Crystal & Space group & Case & lab value & Method & Remark & E_vac − E_VBM [eV] \\
\hline
GaAlAsSb (11-20) surface & P3m1 & thickness t = 4.2 Å & - & DFT (PBE) & - & 5.4 \\
Cs2PtC2 & P-3m1 & (11-20) surface, 8.6 Å film & - & DFT (PBEsol) & - & 2.1 \\
zinc-blende cadmium(II) selenide (110) surface & F-43m & thickness t = 13.2 Å & CdSe (wurtzite, P63mc): ionisation energy 6.62 eV ((110) face, photothreshold) & HSE06@PBE & - & 6.3 \\
InGaSeS & - & sheet & - & DFT (PBEsol) & doubtful & 6.3 \\
2H-aluminium nitride (10-10) surface & - & thickness t = 16.2 Å & AlN (P63mc): ionisation energy 9.5 eV (air-exposed epitaxial film, unchanged after sputter and anneal, synchrotron ARUPS) & HSE06@PBE & - & 6.6 \\
GaAl2PAs2 (010) surface & Imm2 & thickness t = 6.0 Å & - & PBE+SOC & - & 5.4 \\
beta-GaS & P63/mmc & sheet, 3 layers & GaS (P63/mmc): ionisation energy 6.5 eV & PBE+D3(BJ) & - & 5.8 \\
In3AlP4 & P3m1 & (11-20) surface, 10.2 Å film & - & DFT (PBEsol) & - & 5.4 \\
Al4P2AsSb (010) surface & Cm & thickness t = 4.1 Å & - & r²SCAN+rVV10 & - & 5.9 \\
GeCr2SiSe6 & - & 2D form & - & DFT (PBE) & - & 5.7 \\
SnSiO4 (010) surface & Cmmm & thickness t = 13.0 Å & - & r2SCAN meta-GGA & - & 7.6 \\
rutile stannic oxide (100) surface & - & thickness t = 7.1 Å & SnO2 (P42/mnm): ionisation energy 7.9 eV (valence band maximum relative to vacuum) & DFT (PBEsol) & - & 8.0 \\